{"compound": "C10H24P2O4", "space_group": "C2/m", "system": "-2% uniaxial strain along [001]", "method": "rVV10", "lattice constant a [Å]": 12.61, "lattice constant b [Å]": 8.690, "lattice constant c [Å]": 7.844, "density [g/cm³]": 1.206, "mean distance to the nearest neighbour [Å]": 1.213, "shortest distance from O to its first shell of neighbours [Å]": 1.269}
{"compound": "Hg3GeO4", "space_group": "P1, #1", "system": "under biaxial strain of +0.75% in the (100) plane", "method": "r2SCAN+D3(BJ)", "lattice constant a [Å]": 5.136, "lattice constant b [Å]": 5.563, "lattice constant c [Å]": 5.760, "density [g/cm³]": 8.780, "mean distance to the nearest neighbour [Å]": 1.895, "shortest distance from Ge to its first shell of neighbours [Å]": 1.739}